Calculated properties

At the hybrid DFT (HSE06) level, interstitial Ir in monoclinic HfO2 (space group P21/c) (net spin 0 μB at charge +3 and 1 μB at charge +2) (remark: a lower electronic state was found; such values missed their lab check) shows a spectral width of the emission at T = 0 K (e⁻ capture, initial q = +3) of 0.66 eV.